Task: estimate the DFT-LDA result for TiHf5Sc2N8 (No. 123).
Answer: total magnetic moment per atom 0.00 μB per atom

Q: What does r²SCAN give for Al2CaSi2 (No. 164)?
A: The total magnetic moment per atom is 0.00 μB per atom.